formula  case  theory  remark  result
clean GaN(0001)-2×2 with Ga adatoms  neutral Be atom on Ga's site, 1.05 nm² cell  r2SCAN+rVV10  the polar slab has an unscreened field  Bader charge of the Be atom (in an adatom's place) 1.23 e; Bader charge of the Be atom (in the top atomic layer (a threefold site)) 1.73 e; Bader charge of the Be atom (in the third atomic layer) 1.73 e; Bader charge of the Be atom (in the fifth atomic layer) 1.73 e
aqueous conversion of [ZrF5(H2O)]⁻ (octahedral, singlet) to [ZrF5(H2O)2]⁻ (pentagonal bipyramidal, singlet)  stoichiometry completed with H₂O(l)  r2SCAN-D4/SMD//B3LYP-D4 with no outer waters  not checked against measurements  standard free energy change ΔG° at 25 °C 14.6 kJ/mol